We ran HSE12s on CMgN2 (space group R-3m) (biaxial ε_∥ = -0.5%, (11-20) plane) and found that its theoretical minimum direct energy gap is 5.933 eV.